First-principles data

Task: estimate the ωB97M-V/SMD//B3LYP-D4 result for the reaction of the HF2⁻ anion with Ge(SiH3)(OH)2–SiH3 (model compound for SiGe) that cleaves the Ge–Si linkage in water (1 further explicit water, etchant at 1 mol/L, associative path) (remark: this method missed its lab check; with so few waters the separated reactants lie too high, so the etchant seems too reactive).
Answer: electronic energy of the reactant complex relative to the separated reactants -42.6 kJ/mol, electronic energy of the first transition state relative to the separated reactants (Ge-F forms) -13.3 kJ/mol, electronic energy of the first intermediate relative to the separated reactants (adduct) -24.7 kJ/mol, electronic energy of the second intermediate relative to the separated reactants (with the bond broken and a new group on the center) 74.7 kJ/mol, electronic energy of the third transition state relative to the separated reactants (3 H transfers) 86.3 kJ/mol and electronic energy of the product complex relative to the separated reactants -90.0 kJ/mol

Q: What does scalar-relativistic ωB97M-V give for a single gas-phase pair of neutral Al and Se atoms (lowest-lying state found, central collision (b = 0), energy in the centre-of-mass frame) (remark: not checked against measurements)?
A: The distance of closest approach (at 1000 eV) is 0.4815 Å and the distance of closest approach (at 3000 eV) is 0.3173 Å.

Q: What does optB88-vdW on rev-vdW-DF2 geometries give for an ordered monolayer of the phosphonic acid C11H25O3P (R-PO(OH)2 → RPO3H* + H*, R = undecyl, H* on a surface anion) on bare (101)-oriented anatase TiO2 substrate (remark: not checked against measurements; a small difference, which magnifies errors)?
A: The reaction energy per added molecule (on going from 2.58 to 3.45 per nm², negative if favourable) is -3.3 eV.

Task: estimate the DFT-r2SCAN result for the O atom (of those within 4 Å) whose 1s level changes most at interstitial H (charge -1) in amorphous In-Zn oxide (In:Zn = 1:3) (remark: such values missed their lab check; a learned potential made the glass; some sites include a lasting rearrangement of the glass; most sites probably have a lower form).
Answer: size of the quadrupole coupling C_Q of ¹⁷O (mean over 16 sites) 2.54 MHz, size of the quadrupole coupling C_Q of ¹⁷O (lowest of 16 sites) 0.63 MHz, size of the quadrupole coupling C_Q of ¹⁷O (highest of 16 sites) 4.85 MHz, scatter (1σ) of the size of the quadrupole coupling C_Q of ¹⁷O (over 16 sites) 1.22 MHz, size of the quadrupole coupling C_Q of ¹⁷O (mean over the 5 sites where it's bonded to 2 In and 2 Zn) 1.98 MHz and size of the quadrupole coupling C_Q of ¹⁷O (mean over the 8 sites where it's bonded to 1 In and 3 Zn) 2.46 MHz